compound & symmetry & case & functional & remark & result \\
\hline
HfFeGe & P31m & neutral Ge vacancy (next to 3 Fe and 6 Hf), 27-atom cell, from the pure elements & DFT (PBE) & doubtful: it includes the strain energy of another functional's geometry & formation energy 2.80 eV \\
NbZrCN & P4/mmm & (110) slab, 9.0 Å film & DFT-LDA & - & N(E) within ~0.2 eV of E_F 0.411 states/eV per atom \\
NaInF₄ & R3̄m & (112̄0) slab, 3.9 Å film & HSE06@PBE & - & calculated electronic band gap 6.92 eV \\
NiPt₂Pd₃Si₃ & Amm2 & - & DFT (PBE) & - & formation energy per atom -0.62 eV per atom \\
Al₄Sb₃P & P4̄3m & - & r2SCAN meta-GGA & - & atomic volume 27.0 A^3/atom \\
GaAl₂P₃ & Imm2 & (010) slab, 11.6 Å film & PBE+D3(BJ) & - & CBM depth below vacuum 4.29 eV \\
In2TeSe & P63mc & - & rev-vdW-DF2 & - & atomic volume 33.2 A^3/atom \\
molybdenum phosphide & P6̄m2 & - & r2SCAN meta-GGA & - & N(E) within ~0.2 eV of E_F 0.375 states/eV per atom; average band velocity magnitude at E_F 6.371 10⁵ m/s \\